DFT results

With DFT (r2SCAN), we obtain for Cd at the Pt position (Cd_Pt) in Pt2Nb (Immm, No. 71) (1 of 18 replaced) a lattice constant a of 2.820 Å, a lattice constant b of 3.986 Å, a lattice constant c of 8.523 Å, a mean distance from the doped site to its 12 nearest neighbours of 2.859 Å and a change in volume per atom of 0.933 %.